First-principles data

Compound, Symmetry, Case, Theory, Theoretical band-gap energy [eV]
Ba2IrCuAl4, Amm2, -1.2% biaxial strain in the (100) plane, r2SCAN, 0.00